r2SCAN run on Ti2AlC in P6_3/mmc, Ar bound to the Al vacancy (remark: not checked against measurements) finished: common logarithm of the vacancy content per matrix atom that puts half of the Ar in Ar–vacancy complexes at 100 °C = -51.3, common logarithm of the vacancy content per matrix atom that puts half of the Ar in Ar–vacancy complexes at 400 °C = -29.0, common logarithm of the vacancy content per matrix atom that puts half of the Ar in Ar–vacancy complexes at 800 °C = -18.7